DFT results

1. Ti2ZrS6 (P-3m1): LDA lowest optical phonon at the zone centre (negative if imaginary) 37.18 cm⁻¹
2. CoAgAl2 (P4/mmm): PET-OMat-S (machine-learned potential) lowest optical phonon at the zone centre (negative if imaginary) 81.39 cm⁻¹
3. matlockite PbFCl, -1.5% biaxial strain in the (001) plane: CHGNet 0.3.0 (machine-learned potential) lowest optical phonon at the zone centre (negative if imaginary) 46.21 cm⁻¹
4. GaAl (R-3m), -3% biaxial strain in the (0001) plane: PBEsol (remark: doubtful: the k-mesh, or the interpolation on it, may be too coarse) lowest optical phonon at the zone centre (negative if imaginary) 68.13 cm⁻¹
5. YAlAs2 (P4/mmm): PET-OMat-S (machine-learned potential) lowest optical phonon at the zone centre (negative if imaginary) -62.82 cm⁻¹
6. GaAlP2 (P3m1): PET-MAD-S 1.6 (machine-learned potential) lowest optical phonon at the zone centre (negative if imaginary) 96.75 cm⁻¹
7. BaO (P4/nmm): PBE+D3(BJ) lowest optical phonon at the zone centre (negative if imaginary) 115.7 cm⁻¹
8. LaBiAl2O6 (I-42m): SevenNet-l3i5 (machine-learned potential) lowest optical phonon at the zone centre (negative if imaginary) -122.8 cm⁻¹